First-principles data

transition-state theory on rev-vdW-DF2//r²SCAN+rVV10 (no better than guessing on published processes) predicts that the initial uptake of isopropoxodimethylaluminium after the inhibitor bis(dimethylamino)dimethylsilane (100 Pa; a layer with a one-molecule gap in each cell wherever it stays) on pair of bare W(110) and, as its reference, amorphous SiO$_2$ with 4.1 OH/nm² (10 Pa precursor partial pressure) (remark: this method missed its lab check on sticking probabilities; first steps on ideal surfaces, not a film's selectivity; one patch of a glass that a learned potential made; the reference surface relaxed to a lower form; the slab has a lower form; this approach missed its lab check on selectivity; uptake on SiO2 may be too high; uptake on W(110) may be too high) has a log10 of the relative uptake rate on W(110) versus SiO$_2$ at 150 °C of 0.5 and a log10 of the relative uptake rate on W(110) versus SiO$_2$ at 250 °C of 0.9.